DFT results

Calculations on Se substituting for O (site 1 of 2) in MoO2 in R3m (1 in 24) with HSE06+D3(BJ) yield a calculated largest eigenvalue gap in the neighborhood of the Fermi level of 1.219 eV and a calculated energy separation between the highest filled and lowest empty states of 1.219 eV. With MS1, we obtain for ZrNb2V3Ir2 in C2 (remark: doubtful: it includes the strain energy of another functional's geometry) an E_mix (ref. ZrNb₅Ir₂ and ZrV₅Ir₂, both P4̄m2) of 15.35 meV/atom. Calculations on Mg₄In₃Al in #123 with r2SCAN meta-GGA yield a cell volume per atom of 21.7 Å3/atom. With vdW-DF3-opt1, we obtain for a (100)-oriented SrPdAuAs₂ surface in #129 (6.7 Å film) a density of states within about 0.2 eV of the Fermi energy of 0.686 states/eV per atom.